Computed values

Formula; Case; Theory; Remark; Result
N DB with two Si back bonds near the Si3N4/Al0.25Ga0.75N interfaces on the polar faces; a-Si3N4, 5.3 Å from interface 1 on metal-polar Al0.25Ga0.75N(0001); TASK; "one site in one model; the same calculation in HSE06 missed its lab check"; "+1/0 trap level above the Al0.25Ga0.75N valence band edge 0.98 eV; 0/-1 trap level above the Al0.25Ga0.75N valence band edge 1.54 eV"
near-interface Ga vacancy, SiO2 on the polar faces of Al0.25Ga0.75N; depth 1.2 Å in Al0.25Ga0.75N, interface 2 = N-polar (000-1) Al0.25Ga0.75N meeting SiO2, 4 N nearest neighbours; HISS; "one site in one model; a metastable level in HSE06; the defect moves or rebonds away from this site; the same calculation in HSE06 missed its lab check"; -1/-2 trap level above the Al0.25Ga0.75N valence band edge 2.27 eV
aluminum vacancy near the Al2O3/Al0.25Ga0.75N(0001) interface; depth 4.1 Å in Al0.25Ga0.75N, interface 2 = N-polar (000-1) Al0.25Ga0.75N meeting Al2O3, 4 N nearest neighbours; TASK; "one site in one model; the defect moves or rebonds away from this site; the same calculation in HSE06 missed its lab check"; +3/0 trap level above the Al0.25Ga0.75N valence band edge 0.26 eV